Calculated properties

Al1 As1 Ga1 Sb1 in #25 was studied in r²SCAN, where its calculated band gap equals 0.5 eV.